Calculated properties

- Sr2TeCl2 in P-3m1, #164: r2SCAN+rVV10 calculated band gap 3.38 eV
- Cs2PdS2 in Immm: DD-r2SCANH with spin-orbit coupling calculated band gap 2.60 eV